Simulation summary

r2SCAN run on PdAl2O4H [P63/mmc] finished: elastic shear modulus = 95 GPa, Young's modulus = 248 GPa
r2SCAN run on Si5As6O25 [P-1] finished: elastic shear modulus = 53 GPa, Young's modulus = 129 GPa
r2SCAN+rVV10 run on Ba3AuO4 [I4/mmm], (110) surface (remark: may be polar) finished: surface formation energy = 0.8 J/m2
r2SCAN run on MgWN₂ [P6̄m2, hexagonal] finished: calculated density = 10.05 g/cm³, energy relative to competing phases = 41 meV atom⁻¹, atomization energy per atom = 5.85 eV atom⁻¹
r2SCANh run on Lu₁₅MgTi₇TaO₄₀ [P1, triclinic] finished: calculated density = 7.15 g/cm³, energy relative to competing phases = 78 meV atom⁻¹
HSE06 run on YHfTaO₆ [Pna2₁, orthorhombic] finished: formation enthalpy = -3.5 eV atom⁻¹
r2SCAN run on SiO₂ [Ia3̄d, cubic] (remark: with most of the surface rearranged) finished: weighted surface energy of the Wulff shape = 0.72 J/m2, surface area fraction of the dominant form on the equilibrium crystal shape = 100 %, flatness of the crystal's equilibrium form = 1, elongation of the Wulff polyhedron = 1, Wadell sphericity of the Wulff polyhedron = 0.81, E_form (5 nm NP) = -2.884 eV atom⁻¹ [measured: SiO2 (phase not stated): mean surface energy 0.287 J/m² (surface free energy in vacuo)]
r2SCAN+rVV10 run on Ca₂CdZnAs₂S [R3m, rhombohedral] finished: elastic shear modulus = 36 GPa, Young's modulus = 91 GPa
HSE06+D3 run on WBS₄ [P2₁, monoclinic] finished: calculated smallest direct gap = 2.45 eV, calculated fundamental gap including spin–orbit effects = 2.18 eV, calculated density = 4.86 g/cm³, energy relative to competing phases = 26 meV atom⁻¹
r2SCAN run on Li3Ag2AuGa4Al2O12 [C2/m] finished: formation enthalpy = -2.0 eV atom⁻¹
HSE06 run on GeSi7 [Pmn21] finished: formation enthalpy = 0.0 eV atom⁻¹
HSE06 run on K₂Pd₃HfSe₆ [R3̄m, rhombohedral] finished: calculated band gap Eg = 1.2 eV
r2SCAN run on Y4Pa3As7 [I4/mmm] finished: bulk modulus B = 94 GPa
r2SCAN run on Co2P [Fm-3m], (111) surface (remark: on (111), nearest to Co) finished: H₂O dissociation barrier starting from the gas-phase molecule at the r2SCAN level = 0.45 eV, H₂O dissociation barrier relative to the adsorbed molecule at the r2SCAN level = 0.97 eV, r2SCAN saddle-point energy for H₂O dissociation = 0.45 eV, H₂O dissociated-state energy with the fragments next to each other (r2SCAN meta-GGA) = 0.09 eV
r2SCAN run on Rb2Ti6O6N3 [P-31m] finished: elastic shear modulus = 69 GPa, Young's modulus = 176 GPa
the study of adsorption in HSE06 (starting from r2SCAN's structures) run on CaGe(BO₃)₂ [R3̄, rhombohedral], (101̄4) facet finished: HSE06 adsorption energy of H₂O = -0.88 eV
r2SCAN run on Fe6Ga2N [Fm-3m], (110) surface finished: work function φ = 4.2 eV
HISS run on ZnInGaO4 [R3m] finished: HISS-predicted energy gap = 3.98 eV, calculated smallest vertical gap relative to the band gap Eg, both from HISS = 0.00 eV [measured: ZnInGaO4 (R-3m): band gap 3.5 eV (single crystal)]
r2SCAN+rVV10 run on RbLi₁₁TaSb₃S₁₆ [P2₁, monoclinic] finished: calculated density = 2.76 g/cm³, energy relative to competing phases = 26 meV atom⁻¹, atomization energy per atom = 3.72 eV atom⁻¹
r2SCAN run on CaPrGe₃ [Cmcm, orthorhombic], (111) facet finished: work function φ = 3.5 eV
HSE06+D3 run on CuSi₂P₃ [Cmc2₁, orthorhombic] finished: net magnetization = 0.0 μB per atom
r2SCAN run on GdZr6WO16 [I422] (remark: the magnetic order is undecided) finished: net magnetization = 0.3 μB per atom
r2SCAN run on KBa₇V₄O₁₆TeI [Cm, monoclinic], (112) facet (remark: perhaps lowered by a distortion) finished: surface formation energy = 0.5 J/m2
r2SCAN+U run on KFeGe₂SiO₈ [P1̄, triclinic], neutral O vacancy defect finished: ΔM_tot per vacancy = 0.00 μ_B